| formula | space group | case | theory | remark | surface energy [J/m^2] |
|---|---|---|---|---|---|
| Y2ScZn | P4mm | (110) facet, 4.8 Å film | DFT-r2SCAN | - | 1.02 |
| MnCo4Ga5 | P4/mmm | (110) facet, 5.9 Å film | DFT (LDA) | doubtful: it includes the strain energy of another functional's geometry | 2.07 |
| CoCuInBi | Pmc21 | (110) facet, 6.4 Å film | MACE-MPA-0 (machine-learned potential) | - | 0.37 |
| SrLaGa2 | P21/m | (010) facet, 8.7 Å film | DFT-HSE06 | doubtful: it includes the strain energy of another functional's geometry | 0.88 |
| LuCuCoP2 | I-4m2 | (100) surface, 3.8 Å film | DFT-r2SCAN | - | 1.20 |
| K2PdF4 | C2/m | (110) facet, 15.0 Å film | CHGNet 0.3.0+D3(BJ) (machine-learned potential) | - | 0.38 |
| Ag9Cu | C2/m | (110) surface, 11.2 Å film | HISS | doubtful: it includes the strain energy of another functional's geometry | 0.99 |
| Ti4Ta2C5 | C2/m | (110) facet, 13.3 Å film | PET-OMAD-S (machine-learned potential) | - | 3.03 |
| CaTcF6 | Fm-3m | (001) facet, 8.3 Å film | DFT-PBEsol | - | 0.27 |
| Rb2LiCrBr6 | P-3m1 | (10-10) facet, 6.3 Å film | MS1 | doubtful: it includes the strain energy of another functional's geometry | 0.10 |
| Ag2Al | P4/nmm | (100) surface, 8.6 Å film | DFT-PBEsol | - | 1.13 |
| TaMn5Al4 | P4/mmm | (110) facet, 8.4 Å film | DFT-r2SCAN | - | 1.67 |